Computed values

formula & case & method & remark & initial-state O 1s core-level shift (CLS) from the mean O binding energy in the defect-free film [eV] & initial-state chemical shift of the O 1s XPS binding energy from the same atom's defect-free value [eV] \\
\hline
reduced-density amorphous InGaZnO$_{4}$ (ρ = 5.24 g cm⁻³) & O atom (bonded to 2 In and 1 Zn; 1.97 Å from the defect) at interstitial H (charge -1; as a hydroxyl; nearest metals Zn at 2.3 Å, Zn at 2.6 Å, In at 2.9 Å, In at 3.0 Å and In at 3.3 Å) & r2SCAN & not checked against measurements; a learned potential made the glass; metals trap two of the electrons, and in HSE06 such forms are almost never as stable as charge +1; without the cell's charged background, about 0.2 eV higher per unit of positive charge; with the core hole its sign may differ & -0.42 & 0.34 \\